W_Al at the Σ5 (210)[001] STGB of CsCl-type NiAl, Γ = 1/0.73 atoms/nm² / r²SCAN (remark: not checked against measurements) / energy change on moving the solute from a substitutional site in bulk NiAl to the most stable segregation site -0.93 eV
Mn at the Σ3 (112)[1-10] symmetric tilt grain boundary in fcc Cu, substituting for Cu, 6.39 solute atoms per nm² / PBEsol + Landauer transport (remark: the same calculation in r2SCAN missed its lab check on pure metals' clean boundaries; what a magnetic solute adds depends strongly on the functional; may not be converged) / RA_↑ 0.333 fΩ m² / spin-down resistance-area product 1.17 fΩ m²
baddeleyite (ZrO2), Al on the Zr site complexed with Cl on the O site, charge -1, spin 1/2, on the O site with 3 Zr at a mean 2.09 Å, about C1 symmetry, nucleus: Al with 5 O at 1.82 to 2.03 Å and 1 Cl at 2.33 Å, part of the defect, 4.64 Å from the atom with the most spin / r2SCAN on HSE06 geometries (remark: the isotropic part lacks core polarization) / isotropic ²⁷Al HFCC -0.28 MHz / ²⁷Al dipolar hyperfine coupling b (A_∥ = a_iso + 2b) 0.07 MHz
polar orthorhombic (Pca21) ZrO2 with Al on 12.5% of the cation sites and compensating vacancies on 3.12% of the O sites, with the dopants clustered on neighbouring sites, stress-free, Zr28Al4O62 cell / r2SCAN+rVV10 / cell volume normalized per cation site 33.15 Å3 / mean polar shift of the anions from ideal fluorite positions 0.222 Å
amorphous In-Zn oxide (In:Zn = 1:2), Zn atom (bonded to 4 O at 1.92 to 2.05 Å) (the lower in coupling of 2 such), defect-free, quenched sample 5 / r2SCAN with semicore states (remark: such values missed their lab check; a learned potential made the glass) / ⁶⁷Zn quadrupole coupling constant (C_Q) -24.7 MHz
TiSi2 [Fddd], P bound to the Ti vacancy / r2SCAN+rVV10 on rescaled r2SCAN geometries (remark: not checked against measurements; the lowest interstitial has a host atom off its site, which may take a high barrier to reach; in the undisturbed crystal it would dissolve less, bind to vacancies more strongly and perhaps move faster) / log10 of the vacancy concentration per host atom required to trap 50% of the P at 100 °C -27.6 / log10 of the vacancy concentration per host atom required to trap 50% of the P at 400 °C -15.3 / log10 of the vacancy concentration per host atom required to trap 50% of the P at 800 °C -9.6
amorphous In-Zn-O with In:Zn = 1:5, O atom (bonded to 1 In and 3 Zn; 3.42 Å from the defect) at an O vacancy (charge +2; the missing O was bonded to 4 Zn; nearest metals Zn at 1.9 Å, Zn at 2.0 Å, Zn at 2.1 Å, Zn at 2.9 Å and Zn at 3.3 Å) / HSE06 on r2SCAN geometries (remark: such values missed their lab check; a learned potential made the glass) / ¹⁷O quadrupole coupling constant (C_Q) 2.69 MHz
SiO2 on (110) silicon, Si dangling bond (backed by three Si, a centre of the Pb family) with added OH near the interface, in the silicon, 0.8 Å away from interface 2 / r²SCAN (remark: one site in one model; this method missed its lab check) / oxygen-hydrogen bond length, charge state 0 0.967 Å / harmonic O–H stretching wavenumber in charge state 0 3671 cm⁻¹ / anharmonic oxygen-hydrogen stretching wavenumber, charge 0 3446 cm⁻¹ / harmonic ω(O-D) at charge state 0 2672 cm⁻¹ / anharmonic O-D stretch wavenumber at charge state 0 2553 cm⁻¹